Calculated properties

rutile F2Mg in No. 136 (at 6 GPa) was studied in DFT (PBEsol), where its lowest q = 0 optical phonon frequency ν_opt (minus sign if imaginary) equals 47.37 1/cm, its mean phonon thermal conductivity κph at a temperature of 300 K equals 21.14 W m⁻¹ K⁻¹, its 300 K lattice thermal conductivity (LTC) transverse to the c axis equals 17.55 W m⁻¹ K⁻¹, its c-axis lattice thermal conductivity at room temperature equals 28.33 W m⁻¹ K⁻¹ and its isotopically pure lattice thermal conductivity κ_pure at room temperature, averaged over x, y and z equals 21.41 W m⁻¹ K⁻¹. As measured, F2Mg (P42/mnm) at ambient pressure has a thermal conductivity of 14.6 W/(m K) (Kodak Irtran 1) and a thermal conductivity of 21 W/(m K) (single crystal, in the basal plane). As measured, F2Mg (rutile, P42/mnm) at ambient pressure has a thermal conductivity of 21 W/(m K) (single crystal, along c, 300 K).

Al2TaZr in No. 123 was studied in DFT (PBEsol), where its E_f equals -0.32 eV/atom.